First-principles data

Ba2BN2F (Pnma, orthorhombic)
functional: r2SCAN shifted to the HSE06 gap
refractive index at long wavelengths: 1.91
electronic permittivity: 3.63
refractive index at 589 nm: 1.96
birefringence at long wavelengths: 0.138
birefringence at 589 nm: 0.164
Abbe number: 21